{"compound": "ordered Hf0.5Ti0.5SSe", "system": "sheet, biaxially strained in plane by +1%", "method": "DFT (PBE)", "remark": "doubtful", "N(E) within ~0.2 eV of EF [states/eV per atom]": 0.099}